Simulation summary

Formula & System & Method & Remark & ¹⁷O quadrupolar coupling constant C_Q [MHz] & EFG asymmetry parameter η \\
\hline
amorphous InGaZnO4 (cooled at 3 K/ps) & O atom (bonded to 1 Ga and 3 Zn; 3.48 Å from the defect) at an O vacancy holding one H (charge +1; as H on metal; the missing O was bonded to 3 In and 1 Zn; nearest metals Zn at 2.0 Å, In at 2.0 Å, In at 2.7 Å, In at 3.1 Å and Ga at 3.3 Å) & r2SCAN & such values missed their lab check; a learned potential made the glass & 3.22 & 0.62 \\